compound; space group; theory; net magnetic moment μ [Bohr magnetons per atom]
Cu2CdSnSe3S; Cm; DFT-r2SCAN; 0.0